Computed values

Tl3HfF7 (space group R3m) / r²SCAN / ⟨V_Bader⟩(Tl): 29.6 Å³ / ⟨V_Bader⟩(Hf): 9.8 Å³ / ⟨V_Bader⟩(F): 15.1 Å³
Y3Pt5Si (space group Imma) / r²SCAN / ⟨V_Bader⟩(Y): 14.1 Å³ / ⟨V_Bader⟩(Pt): 23.6 Å³ / ⟨V_Bader⟩(Si): 9.8 Å³
ordered Mg₀.₂Zn₀.₈Ga (space group C2/m) / r²SCAN / ⟨V_Bader⟩(Mg): 8.9 Å³ / ⟨V_Bader⟩(Zn): 17.5 Å³ / ⟨V_Bader⟩(Ga): 19.8 Å³
Ra₂CeUO₆ (space group Fm3̄m) / r²SCAN+U / ⟨V_Bader⟩(Ra): 28.6 Å³ / ⟨V_Bader⟩(Ce): 17.1 Å³ / ⟨V_Bader⟩(U): 14.9 Å³ / ⟨V_Bader⟩(O): 15.6 Å³
Sc₂Pt₄InAl (space group P3̄m1) / r²SCAN / ⟨V_Bader⟩(Sc): 10.7 Å³ / ⟨V_Bader⟩(Pt): 24.5 Å³ / ⟨V_Bader⟩(In): 16.3 Å³ / ⟨V_Bader⟩(Al): 7.4 Å³
Ba₂SrPbSe₄ (space group P2/m) / r²SCAN+rVV10 / ⟨V_Bader⟩(Ba): 27.8 Å³ / ⟨V_Bader⟩(Sr): 19.9 Å³ / ⟨V_Bader⟩(Pb): 27.1 Å³ / ⟨V_Bader⟩(Se): 39.9 Å³
MgNiPt₂ (space group P4/mmm) / r²SCAN / ⟨V_Bader⟩(Mg): 4.7 Å³ / ⟨V_Bader⟩(Ni): 10.6 Å³ / ⟨V_Bader⟩(Pt): 20.4 Å³
AgAuS2 (space group P21/c) / r²SCAN / ⟨V_Bader⟩(Ag): 20.4 Å³ / ⟨V_Bader⟩(Au): 20.5 Å³ / ⟨V_Bader⟩(S): 21.0 Å³
Sr₂AgZn₃ (space group Fmmm) / r²SCAN / ⟨V_Bader⟩(Sr): 20.9 Å³ / ⟨V_Bader⟩(Ag): 31.4 Å³ / ⟨V_Bader⟩(Zn): 26.8 Å³
Ca₂NiSi₂ (space group C2/m) / r²SCAN / ⟨V_Bader⟩(Ca): 14.2 Å³ / ⟨V_Bader⟩(Ni): 18.8 Å³ / ⟨V_Bader⟩(Si): 26.7 Å³
Ag4HgGe2S7 (space group Cc) / r²SCAN / ⟨V_Bader⟩(Ag): 21.7 Å³ / ⟨V_Bader⟩(Hg): 24.8 Å³ / ⟨V_Bader⟩(Ge): 13.2 Å³ / ⟨V_Bader⟩(S): 25.6 Å³
Ca₄Y₃S₈ (space group C2/m) / r²SCAN / ⟨V_Bader⟩(Ca): 12.9 Å³ / ⟨V_Bader⟩(Y): 15.1 Å³ / ⟨V_Bader⟩(S): 31.6 Å³
CaFe₂Ge₃ (space group Cmcm) / r²SCAN / ⟨V_Bader⟩(Ca): 14.1 Å³ / ⟨V_Bader⟩(Fe): 13.2 Å³ / ⟨V_Bader⟩(Ge): 20.1 Å³
PbBiSbO₆ (space group P3̄1c) / r²SCAN / ⟨V_Bader⟩(Pb): 14.0 Å³ / ⟨V_Bader⟩(Bi): 18.3 Å³ / ⟨V_Bader⟩(Sb): 9.1 Å³ / ⟨V_Bader⟩(O): 14.5 Å³
BaIrSb (space group P2₁3) / r²SCAN+rVV10 / ⟨V_Bader⟩(Ba): 28.2 Å³ / ⟨V_Bader⟩(Ir): 29.9 Å³ / ⟨V_Bader⟩(Sb): 28.5 Å³
ScFeRuSi₂ (space group I4̄m2) / r²SCAN / ⟨V_Bader⟩(Sc): 11.2 Å³ / ⟨V_Bader⟩(Fe): 12.4 Å³ / ⟨V_Bader⟩(Ru): 19.5 Å³ / ⟨V_Bader⟩(Si): 15.9 Å³
La₉Sb₅O₅ (space group P4/n) / r²SCAN+rVV10 / ⟨V_Bader⟩(La): 22.8 Å³ / ⟨V_Bader⟩(Sb): 46.2 Å³ / ⟨V_Bader⟩(O): 14.4 Å³
Mg₂Pd₅GeSi₂ (space group P4/mbm) / r²SCAN / ⟨V_Bader⟩(Mg): 6.1 Å³ / ⟨V_Bader⟩(Pd): 20.5 Å³ / ⟨V_Bader⟩(Ge): 16.1 Å³ / ⟨V_Bader⟩(Si): 13.0 Å³
ThH₂Cl₂ (space group R3̄m) / r²SCAN+rVV10 / ⟨V_Bader⟩(Th): 18.6 Å³ / ⟨V_Bader⟩(H): 5.8 Å³ / ⟨V_Bader⟩(Cl): 29.7 Å³
Na8GeP4 (space group Fd-3m) / r²SCAN / ⟨V_Bader⟩(Na): 10.9 Å³ / ⟨V_Bader⟩(Ge): 16.4 Å³ / ⟨V_Bader⟩(P): 47.9 Å³
TiRuGa (space group I4mm) / r²SCAN / ⟨V_Bader⟩(Ti): 9.8 Å³ / ⟨V_Bader⟩(Ru): 19.0 Å³ / ⟨V_Bader⟩(Ga): 14.9 Å³
AgFeF₄ (space group Cmcm) / r²SCAN+U / ⟨V_Bader⟩(Ag): 20.3 Å³ / ⟨V_Bader⟩(Fe): 7.1 Å³ / ⟨V_Bader⟩(F): 13.7 Å³
LiMg₁₄MnO₁₆ (space group Pmmm) / r²SCAN+U / ⟨V_Bader⟩(Li): 3.0 Å³ / ⟨V_Bader⟩(Mg): 4.5 Å³ / ⟨V_Bader⟩(Mn): 7.6 Å³ / ⟨V_Bader⟩(O): 14.0 Å³
NaPd₃O₄ (space group Pm3̄n) / r²SCAN / ⟨V_Bader⟩(Na): 7.2 Å³ / ⟨V_Bader⟩(Pd): 14.0 Å³ / ⟨V_Bader⟩(O): 10.5 Å³